Simulation summary

MoMg6 (space group #225); EAM (force field); bulk modulus K 52 GPa
TaWCu2Rh2 (space group #44); TM; theoretical band gap 0.00 eV